Computed values

[PET-MAD-S 1.6 (machine-learned potential)] monoclinic TiSi4C4Sn (space group Cm): cell volume per atom = 14 Å³ per atom
[DFT-r2SCAN] Ta2NbMo3 (space group I4/mmm), -1.5% biaxial strain in the (001) plane: mean density of states in a window of roughly ±0.4 eV centred on E_F = 0.692 states/eV per atom, E_strain = 10.80 meV/atom, average in-plane normal stress (+ tensile, − compressive) = -6.937 GPa